Simulation summary

With PBEsol, we obtain for wurtzite-structure GaN containing 4.17 at.% magnesium and 4.17 at.% titanium relative to total cations (zero stress, one Ga$_{44}$Mg$_2$Ti$_2$N$_{48}$ special quasirandom structure (SQS), single-domain) (remark: the same calculation in r2SCAN+rVV10 missed its lab check) a piezoelectric modulus d$_{33}$ of 3.2 pm/V, a piezoelectric modulus d$_{31}$ of -1.6 pm/V, a piezoelectric modulus d$_{15}$ of -3.2 pm/V and a d$_{33,f}$ with in-plane substrate clamping, along c of 2.32 pm/V. Calculations on Er-doped wurtzite AlN with Er on 4.17% of cation sites (zero stress, one Al$_{46}$Er$_2$N$_{48}$ special quasirandom structure (SQS), single-domain) with HSE06 (remark: the same calculation in r2SCAN+rVV10 missed its lab check) yield a piezoelectric modulus d$_{33}$ of 6.2 pm/V, a piezoelectric modulus d$_{31}$ of -2.5 pm/V, a piezoelectric modulus d$_{15}$ of -2.9 pm/V and a d$_{33,f}$ with in-plane substrate clamping, along c of 4.53 pm/V. With r2SCAN+rVV10, we obtain for polar orthorhombic (Pca21) ZrO2 with Y on 6.25% of the cation sites and compensating vacancies on 1.56% of the O sites, with the dopants filling adjacent cation planes in turn, normal to the polar phase's b axis (stress-free, Zr30Y2O63 cell, single domain, axis 1 the long one and 3 along the polarization as counted from fluorite) (remark: not checked against measurements) a piezoelectric modulus d$_{33}$ of -3.1 pm/V, a piezoelectric modulus d$_{31}$ of -1.7 pm/V, a piezoelectric modulus d$_{32}$ of -3.7 pm/V, a piezoelectric modulus d$_{15}$ of -2.7 pm/V, a piezoelectric modulus d$_{24}$ of 8.6 pm/V and a d$_{33,f}$ with in-plane substrate clamping, along c of -4.77 pm/V. With r2SCAN, we obtain for wurtzite Al$_{0.75}$Sc$_{0.25}$N in which Ca replaces 2.08% of the cations and O replaces 2.08% of the anions (zero stress, one Al$_{35}$Sc$_{12}$CaN$_{47}$O special quasirandom structure (SQS), single-domain) (remark: the same calculation in r2SCAN+rVV10 missed its lab check) a piezoelectric modulus d$_{33}$ of 15.0 pm/V, a piezoelectric modulus d$_{31}$ of -5.6 pm/V, a piezoelectric modulus d$_{15}$ of -2.8 pm/V and a d$_{33,f}$ with in-plane substrate clamping, along c of 9.18 pm/V. With r2SCAN+rVV10, we obtain for wurtzite Al$_{0.67}$Sc$_{0.33}$N in which Zn replaces 8.33% of the cations and O replaces 8.33% of the anions (zero stress, one Al$_{28}$Sc$_{16}$Zn$_4$N$_{44}$O$_4$ special quasirandom structure (SQS), single-domain) (remark: this method missed its lab check) a piezoelectric modulus d$_{33}$ of 30.4 pm/V, a piezoelectric modulus d$_{31}$ of -10.3 pm/V, a piezoelectric modulus d$_{15}$ of -2.2 pm/V and a d$_{33,f}$ with in-plane substrate clamping, along c of 16.00 pm/V. Calculations on Al-doped wurtzite Ga$_{0.75}$Sc$_{0.25}$N with Al on 25% of cation sites (zero stress, one Ga$_{24}$Sc$_{12}$Al$_{12}$N$_{48}$ special quasirandom structure (SQS), single-domain) with HSE06 (remark: the same calculation in r2SCAN+rVV10 missed its lab check) yield a piezoelectric modulus d$_{33}$ of 10.0 pm/V, a piezoelectric modulus d$_{31}$ of -3.8 pm/V, a piezoelectric modulus d$_{15}$ of -2.9 pm/V and a d$_{33,f}$ with in-plane substrate clamping, along c of 6.46 pm/V. Calculations on orthorhombic Pca2_1 Hf$_{0.5}$Zr$_{0.5}$O$_2$:Ca (3.12% of cation sites) with compensating vacancies on 1.56% and additional uncompensated vacancies on 3.12% of the O sites (at zero stress, single quasirandom Zr$_{16}$Hf$_{15}$CaO$_{61}$ supercell without domain walls, tensor axes: 1 long axis, 3 along P (P = 0 in fluorite)) with HSE06 (remark: not checked against measurements) yield a piezoelectric modulus d$_{33}$ of -1.1 pm/V, a piezoelectric modulus d$_{31}$ of -2.7 pm/V, a piezoelectric modulus d$_{32}$ of -1.9 pm/V, a piezoelectric modulus d$_{15}$ of -1.1 pm/V, a piezoelectric modulus d$_{24}$ of 7.6 pm/V and a d$_{33,f}$ with in-plane substrate clamping, along c of -2.52 pm/V. With HSE06, we obtain for orthorhombic Pca2_1 ZrO$_2$:Al (6.25% of cation sites) with compensating vacancies on 1.56% and additional uncompensated vacancies on 3.12% of the O sites (at zero stress, single quasirandom Zr$_{30}$Al$_2$O$_{61}$ supercell without domain walls, tensor axes: 1 long axis, 3 along P (P = 0 in fluorite)) (remark: not checked against measurements) a piezoelectric modulus d$_{33}$ of -1.4 pm/V, a piezoelectric modulus d$_{31}$ of -1.5 pm/V, a piezoelectric modulus d$_{32}$ of -1.9 pm/V, a piezoelectric modulus d$_{15}$ of -2.0 pm/V, a piezoelectric modulus d$_{24}$ of 13.5 pm/V and a d$_{33,f}$ with in-plane substrate clamping, along c of -2.48 pm/V. With r2SCAN+rVV10, we obtain for Gd–Ga co-doped polar o-phase Hf$_{0.5}$Zr$_{0.5}$O$_2$ (Pca2_1) with Gd on 3.12% and Ga on 3.12% of cation sites, compensated by vacancies on 1.56% of O sites (at zero stress, single quasirandom Hf$_{15}$Zr$_{15}$GdGaO$_{63}$ supercell without domain walls, tensor axes: 1 long axis, 3 along P (P = 0 in fluorite)) (remark: not checked against measurements) a piezoelectric modulus d$_{33}$ of -1.9 pm/V, a piezoelectric modulus d$_{31}$ of -1.6 pm/V, a piezoelectric modulus d$_{32}$ of -2.5 pm/V, a piezoelectric modulus d$_{15}$ of -1.5 pm/V, a piezoelectric modulus d$_{24}$ of 10.4 pm/V and a d$_{33,f}$ with in-plane substrate clamping, along c of -3.22 pm/V. Calculations on polar orthorhombic (Pca21) HfO2 with Ti on 18.8% of the cation sites (stress-free, one quasi-random Hf26Ti6O64 cell, single domain, axis 1 the long one and 3 along the polarization as counted from fluorite) with LDA (remark: not checked against measurements; uncertain, as one strain is very soft; functionals disagree widely) yield a piezoelectric modulus d$_{33}$ of -2.2 pm/V. With r2SCAN+rVV10, we obtain for polar orthorhombic (Pca21) ZrO2 with S on 6.25% of the anion sites (stress-free, Zr32O60S4 cell, single domain, axis 1 the long one and 3 along the polarization as counted from fluorite) (remark: not checked against measurements) a piezoelectric modulus d$_{33}$ of -3.2 pm/V, a piezoelectric modulus d$_{31}$ of 0.0 pm/V, a piezoelectric modulus d$_{32}$ of -6.0 pm/V, a piezoelectric modulus d$_{15}$ of -3.6 pm/V, a piezoelectric modulus d$_{24}$ of 9.7 pm/V and a d$_{33,f}$ with in-plane substrate clamping, along c of -5.55 pm/V. Calculations on polar orthorhombic ZrO$_2$ (space group Pca2_1) with 3.12% of the cations replaced by Ba and 6.25% by Ta (at zero stress, single quasirandom Zr$_{29}$Ta$_2$BaO$_{64}$ supercell without domain walls, tensor axes: 1 long axis, 3 along P (P = 0 in fluorite)) with PBEsol (remark: not checked against measurements) yield a piezoelectric modulus d$_{33}$ of -2.8 pm/V, a piezoelectric modulus d$_{31}$ of -3.6 pm/V, a piezoelectric modulus d$_{32}$ of -2.8 pm/V, a piezoelectric modulus d$_{15}$ of -2.9 pm/V, a piezoelectric modulus d$_{24}$ of 11.1 pm/V and a d$_{33,f}$ with in-plane substrate clamping, along c of -4.92 pm/V. Calculations on Y-doped wurtzite Al$_{0.75}$Sc$_{0.25}$N with Y on 12.5% of cation sites (zero stress, one Al$_{30}$Sc$_{12}$Y$_6$N$_{48}$ special quasirandom structure (SQS), single-domain) with PBEsol (remark: the same calculation in r2SCAN+rVV10 missed its lab check) yield a piezoelectric modulus d$_{33}$ of 31.0 pm/V, a piezoelectric modulus d$_{31}$ of -11.5 pm/V, a piezoelectric modulus d$_{15}$ of -3.1 pm/V and a d$_{33,f}$ with in-plane substrate clamping, along c of 15.05 pm/V. Calculations on Fe-doped wurtzite AlN with Fe on 4.17% of cation sites (zero stress, one Al$_{46}$Fe$_2$N$_{48}$ special quasirandom structure (SQS), single-domain) with r2SCAN (remark: the same calculation in r2SCAN+rVV10 missed its lab check) yield a piezoelectric modulus d$_{33}$ of 5.0 pm/V, a piezoelectric modulus d$_{31}$ of -2.0 pm/V, a piezoelectric modulus d$_{15}$ of -2.4 pm/V and a d$_{33,f}$ with in-plane substrate clamping, along c of 3.79 pm/V. Calculations on Al–Ce co-doped polar o-phase Hf$_{0.5}$Zr$_{0.5}$O$_2$ (Pca2_1) with Al on 12.5% and Ce on 6.25% of cation sites, compensated by vacancies on 3.12% of O sites (at zero stress, single quasirandom Hf$_{13}$Zr$_{13}$Al$_4$Ce$_2$O$_{62}$ supercell without domain walls, tensor axes: 1 long axis, 3 along P (P = 0 in fluorite)) with LDA (remark: not checked against measurements; uncertain, as one strain is very soft) yield a piezoelectric modulus d$_{33}$ of -5.1 pm/V, a piezoelectric modulus d$_{31}$ of 2.8 pm/V, a piezoelectric modulus d$_{32}$ of -5.9 pm/V, a piezoelectric modulus d$_{15}$ of 1.7 pm/V and a piezoelectric modulus d$_{24}$ of 12.4 pm/V. Calculations on Cd-doped wurtzite ZnO with Cd on 50% of cation sites (zero stress, one Zn$_{24}$Cd$_{24}$O$_{48}$ special quasirandom structure (SQS), single-domain) with r2SCAN+rVV10 (remark: this method missed its lab check; the gap is narrow, which makes responses unsure) yield a piezoelectric modulus d$_{33}$ of 31.7 pm/V, a piezoelectric modulus d$_{31}$ of -14.2 pm/V, a piezoelectric modulus d$_{15}$ of -22.5 pm/V and a d$_{33,f}$ with in-plane substrate clamping, along c of 11.16 pm/V. Calculations on Dy-doped wurtzite GaN with Dy on 33.3% of cation sites (zero stress, one Ga$_{32}$Dy$_{16}$N$_{48}$ special quasirandom structure (SQS), single-domain) with r2SCAN (remark: the same calculation in r2SCAN+rVV10 missed its lab check) yield a piezoelectric modulus d$_{33}$ of 13.8 pm/V, a piezoelectric modulus d$_{31}$ of -6.1 pm/V, a piezoelectric modulus d$_{15}$ of -5.2 pm/V and a d$_{33,f}$ with in-plane substrate clamping, along c of 7.39 pm/V. With LDA, we obtain for wurtzite GaN doped with Ge (18.8% of cation sites), charge-compensated by cation vacancies (6.25% of cation sites) (zero stress, one Ga$_{36}$Ge$_9$N$_{48}$ special quasirandom structure (SQS), single-domain) (remark: the same calculation in r2SCAN+rVV10 missed its lab check) a piezoelectric modulus d$_{33}$ of 3.1 pm/V, a piezoelectric modulus d$_{31}$ of -1.6 pm/V, a piezoelectric modulus d$_{15}$ of -3.6 pm/V and a d$_{33,f}$ with in-plane substrate clamping, along c of 2.29 pm/V. With HSE06, we obtain for wurtzite-structure GaN containing 4.17 at.% beryllium and 4.17 at.% titanium relative to total cations (zero stress, one Ga$_{44}$Be$_2$Ti$_2$N$_{48}$ special quasirandom structure (SQS), single-domain) (remark: the same calculation in r2SCAN+rVV10 missed its lab check) a piezoelectric modulus d$_{33}$ of 2.6 pm/V, a piezoelectric modulus d$_{31}$ of -1.2 pm/V, a piezoelectric modulus d$_{15}$ of -2.5 pm/V and a d$_{33,f}$ with in-plane substrate clamping, along c of 1.92 pm/V. Calculations on Y-doped wurtzite AlN (16.7% of cations replaced), dopants in full columns along [0001] (single-domain configuration, supercell of Al$_{40}$Y$_8$N$_{48}$, σ$_{ij}$ = 0 for all components) with HSE06 (remark: the same calculation in r2SCAN+rVV10 missed its lab check) yield a piezoelectric modulus d$_{33}$ of 7.8 pm/V, a piezoelectric modulus d$_{31}$ of -3.3 pm/V, a piezoelectric modulus d$_{15}$ of -3.8 pm/V and a d$_{33,f}$ with in-plane substrate clamping, along c of 5.45 pm/V. Calculations on wurtzite-structure AlN containing 16.7 at.% zinc and 16.7 at.% silicon relative to total cations (zero stress, one Al$_{32}$Zn$_8$Si$_8$N$_{48}$ special quasirandom structure (SQS), single-domain) with PBEsol (remark: the same calculation in r2SCAN+rVV10 missed its lab check) yield a piezoelectric modulus d$_{33}$ of 4.7 pm/V, a piezoelectric modulus d$_{31}$ of -2.1 pm/V, a piezoelectric modulus d$_{15}$ of -3.4 pm/V and a d$_{33,f}$ with in-plane substrate clamping, along c of 3.48 pm/V. With PBEsol, we obtain for polar orthorhombic (Pca21) Hf0.5Zr0.5O2 with Sr on 6.25% of the cation sites and compensating vacancies on 3.12% of the O sites (stress-free, one quasi-random Hf15Zr15Sr2O62 cell, single domain, axis 1 the long one and 3 along the polarization as counted from fluorite) (remark: not checked against measurements) a piezoelectric modulus d$_{33}$ of -2.4 pm/V, a piezoelectric modulus d$_{31}$ of -1.0 pm/V, a piezoelectric modulus d$_{32}$ of -3.9 pm/V, a piezoelectric modulus d$_{15}$ of -3.8 pm/V, a piezoelectric modulus d$_{24}$ of 7.0 pm/V and a d$_{33,f}$ with in-plane substrate clamping, along c of -4.04 pm/V. Calculations on Y–Gd co-doped polar o-phase ZrO$_2$ (Pca2_1) with Y on 6.25% and Gd on 6.25% of cation sites, compensated by vacancies on 3.12% of O sites (at zero stress, single quasirandom Zr$_{28}$Y$_2$Gd$_2$O$_{62}$ supercell without domain walls, tensor axes: 1 long axis, 3 along P (P = 0 in fluorite)) with r2SCAN (remark: not checked against measurements; a more distorted form of the stress-free polar phase is lower) yield a piezoelectric modulus d$_{33}$ of -1.2 pm/V, a piezoelectric modulus d$_{31}$ of -0.1 pm/V, a piezoelectric modulus d$_{32}$ of -2.8 pm/V, a piezoelectric modulus d$_{15}$ of -0.3 pm/V, a piezoelectric modulus d$_{24}$ of 11.4 pm/V and a d$_{33,f}$ with in-plane substrate clamping, along c of -2.19 pm/V. With r2SCAN+rVV10, we obtain for wurtzite-structure Al$_{0.75}$Sc$_{0.25}$N containing 8.33 at.% calcium and 8.33 at.% titanium relative to total cations (zero stress, one Al$_{28}$Sc$_{12}$Ti$_4$Ca$_4$N$_{48}$ special quasirandom structure (SQS), single-domain) (remark: this method missed its lab check) a piezoelectric modulus d$_{33}$ of 21.6 pm/V, a piezoelectric modulus d$_{31}$ of -7.9 pm/V, a piezoelectric modulus d$_{15}$ of -2.8 pm/V and a d$_{33,f}$ with in-plane substrate clamping, along c of 11.66 pm/V. Calculations on wurtzite-structure AlN containing 12.5 at.% gallium and 12.5 at.% lanthanum relative to total cations (zero stress, one Al$_{36}$Ga$_6$La$_6$N$_{48}$ special quasirandom structure (SQS), single-domain) with LDA (remark: the same calculation in r2SCAN+rVV10 missed its lab check) yield a piezoelectric modulus d$_{33}$ of 8.0 pm/V, a piezoelectric modulus d$_{31}$ of -3.4 pm/V, a piezoelectric modulus d$_{15}$ of -7.8 pm/V and a d$_{33,f}$ with in-plane substrate clamping, along c of 5.47 pm/V. With LDA, we obtain for Ce-alloyed polar Pca2₁ HfO$_2$ with Ce on 6.25% of cation sites (at zero stress, single quasirandom Hf$_{30}$Ce$_2$O$_{64}$ supercell without domain walls, tensor axes: 1 long axis, 3 along P (P = 0 in fluorite)) (remark: not checked against measurements) a piezoelectric modulus d$_{33}$ of -2.9 pm/V, a piezoelectric modulus d$_{31}$ of -1.2 pm/V, a piezoelectric modulus d$_{32}$ of -1.8 pm/V, a piezoelectric modulus d$_{15}$ of -1.2 pm/V, a piezoelectric modulus d$_{24}$ of 7.7 pm/V and a d$_{33,f}$ with in-plane substrate clamping, along c of -4.00 pm/V. Calculations on In-doped wurtzite GaN with In on 8.33% of cation sites (zero stress, one Ga$_{44}$In$_4$N$_{48}$ special quasirandom structure (SQS), single-domain) with r2SCAN (remark: the same calculation in r2SCAN+rVV10 missed its lab check) yield a piezoelectric modulus d$_{33}$ of 2.8 pm/V, a piezoelectric modulus d$_{31}$ of -1.5 pm/V, a piezoelectric modulus d$_{15}$ of -3.2 pm/V and a d$_{33,f}$ with in-plane substrate clamping, along c of 2.06 pm/V. Calculations on In-doped wurtzite AlN with In on 4.17% of cation sites (zero stress, one Al$_{46}$In$_2$N$_{48}$ special quasirandom structure (SQS), single-domain) with r2SCAN (remark: the same calculation in r2SCAN+rVV10 missed its lab check) yield a piezoelectric modulus d$_{33}$ of 4.9 pm/V, a piezoelectric modulus d$_{31}$ of -2.0 pm/V, a piezoelectric modulus d$_{15}$ of -2.6 pm/V and a d$_{33,f}$ with in-plane substrate clamping, along c of 3.76 pm/V. Calculations on wurtzite-structure AlN containing 8.33 at.% boron and 8.33 at.% yttrium relative to total cations (zero stress, one Al$_{40}$B$_4$Y$_4$N$_{48}$ special quasirandom structure (SQS), single-domain) with PBEsol (remark: the same calculation in r2SCAN+rVV10 missed its lab check) yield a piezoelectric modulus d$_{33}$ of 8.5 pm/V, a piezoelectric modulus d$_{31}$ of -3.3 pm/V, a piezoelectric modulus d$_{15}$ of -3.2 pm/V and a d$_{33,f}$ with in-plane substrate clamping, along c of 6.04 pm/V. Calculations on Er-doped polar orthorhombic Hf$_{0.5}$Zr$_{0.5}$O$_2$ (Pca2₁) with Er on 12.5% of cation sites and charge-compensating vacancies on 3.12% of O sites (at zero stress, single quasirandom Hf$_{14}$Zr$_{14}$Er$_4$O$_{62}$ supercell without domain walls, tensor axes: 1 long axis, 3 along P (P = 0 in fluorite)) with HSE06 (remark: not checked against measurements; functionals disagree widely) yield a piezoelectric modulus d$_{33}$ of -0.3 pm/V and a d$_{33,f}$ with in-plane substrate clamping, along c of -0.92 pm/V. With PBEsol, we obtain for polar orthorhombic (Pca21) HfO2 with Pr on 12.5% of the cation sites and compensating vacancies on 3.12% of the O sites (stress-free, one quasi-random Hf28Pr4O62 cell, single domain, axis 1 the long one and 3 along the polarization as counted from fluorite) (remark: not checked against measurements; the polar phase is strongly distorted) a piezoelectric modulus d$_{33}$ of -0.5 pm/V, a piezoelectric modulus d$_{31}$ of 0.2 pm/V, a piezoelectric modulus d$_{32}$ of -1.3 pm/V, a piezoelectric modulus d$_{15}$ of 3.9 pm/V, a piezoelectric modulus d$_{24}$ of 9.7 pm/V and a d$_{33,f}$ with in-plane substrate clamping, along c of -0.95 pm/V. With LDA, we obtain for wurtzite-structure AlN containing 12.5 at.% lithium and 12.5 at.% phosphorus relative to total cations (zero stress, one Al$_{36}$Li$_6$P$_6$N$_{48}$ special quasirandom structure (SQS), single-domain) (remark: the same calculation in r2SCAN+rVV10 missed its lab check) a piezoelectric modulus d$_{33}$ of 11.2 pm/V, a piezoelectric modulus d$_{31}$ of -4.4 pm/V, a piezoelectric modulus d$_{15}$ of -4.3 pm/V and a d$_{33,f}$ with in-plane substrate clamping, along c of 7.41 pm/V.